Calculated properties

Crystal; Case; Theory; Remark; Result
amorphous Ga-Zn oxide (Ga:Zn = 2:1); "Ga atom (with a share of the trapped electrons; neighbours O at 1.87, 1.91 and 2.01 Å; nearest metal Ga at 2.43 Å; 1.79 Å from the defect) at an O vacancy (charge 0; the missing O was bonded to 2 Ga and 2 Zn; nearest metals Ga at 1.6 Å, Ga at 1.8 Å, Zn at 2.5 Å, Zn at 2.6 Å and Zn at 2.8 Å)"; HSE06 ΔSCF on r2SCAN geometries; "not checked against measurements; a learned potential made the glass"; core-level Ga 2p binding-energy shift (relative to its element's mean in the defect-free film) -0.19 eV
amorphous In-Ga oxide (In:Ga = 1:2); "Ga atom (neighbours O at 1.79, 1.83, 1.84 and 1.89 Å; nearest metal Ga at 2.96 Å), defect-free, quenched sample 7"; r2SCAN ΔSCF; "not checked against measurements; a learned potential made the glass"; core-level Ga 2p binding-energy shift (relative to its element's mean in the defect-free film) -0.37 eV
SiO2 on the polar faces of GaN; "Ga atom (bonded to 2 O at 1.83 to 2.06 Å and 2 N at 1.90 Å; 2.0 Å from the defect's centre; 0.8 Å into the GaN from the interface at the Ga face (0001) of GaN) at an N vacancy (charge +3; 1.3 Å into the GaN from the interface at the Ga face (0001) of GaN) in a stack"; PBEsol ΔSCF on HSE06 geometries; "atoms' shifts narrowly missed their lab check; one small model of the interface; includes a wider rearrangement of the stack; atoms move off their sites; not converged with the cell's size"; "core-level Ga 2p binding-energy shift (relative to the same atom without the defect) 1.95 eV; initial-state part of the Ga 2p shift (relative to the same atom without the defect) 1.94 eV"
non-crystalline In-Ga oxide of metal composition In:Ga = 1:5; "Ga atom (neighbours O at 1.90, 1.91, 1.93 and 1.94 Å; H at 1.71 Å; nearest metal Ga at 2.84 Å; 1.71 Å from the defect) at an O vacancy with one H 2.9 Å away (charge -1; as H on metal; the missing O was bonded to 4 Ga; the metals nearest to the vacant site are Ga at 1.4 Å, Ga at 1.5 Å, Ga at 2.4 Å, Ga at 3.5 Å and Ga at 3.8 Å)"; LAK ΔSCF on r2SCAN geometries; "not checked against measurements; a learned potential made the glass; metals trap two of the electrons, and in HSE06 such forms are almost never as stable as charge +1; without the cell's charged background, about 0.2 eV higher per unit of positive charge"; core-level Ga 2p binding-energy shift (relative to its element's mean in the defect-free film) -0.17 eV